First-principles data

Task: estimate the r2SCAN result for Y2AlBN4 (Cm) (at p = 10 GPa).
Answer: cell volume per atom 12.1 Å^3/atom